DFT results

formula  space group  case  method  remark  surface energy [J/m2]
Li6Mg2CdSi3Te12  I-4  (103) surface  r2SCAN meta-GGA  may be polar  0.38
Sc2GaGeO2  P4/mmm  (101) surface  DFT (PBEsol)  -  1.00
YRh2In  Fm-3m  (111) surface  r2SCAN meta-GGA  -  1.70
orthorhombic zinc germanium phosphide (ZnGeP<sub>2</sub>)  #33  (110) face  r2SCAN meta-GGA  may be polar  0.84
Zn3GaO3N  P3m1  (10-10) surface  r2SCAN meta-GGA  may be polar  1.42
tetragonal ordered In<sub>0.75</sub>Al<sub>0.25</sub>N(102)  #121  -  r²SCAN+rVV10  -  1.93
orthorhombic molybdenum trioxide (MoO<sub>3</sub>)  #40  (010) face  r2SCAN meta-GGA  -  0.01
rippite (NbKSi<sub>2</sub>O<sub>7</sub>)  -  (001) face  r2SCAN meta-GGA  may be polar  0.76
orthorhombic Be<sub>3</sub>CuBS<sub>5</sub>(011)  #20  -  r2SCAN meta-GGA  -  0.58
trigonal Al<sub>2</sub>NaGeAs(11-20)  #156  -  r²SCAN+rVV10  -  0.79
LiAgPbSiS4  I-4  (100) surface  r²SCAN+rVV10  -  0.49
AuBe2  P63/mmc  (0001) surface  r2SCAN meta-GGA  -  1.46